{"formula": "orthorhombic YHfNO2", "sg": "#24", "xc": "MN15-L", "electron effective mass m* [m₀]": 0.57}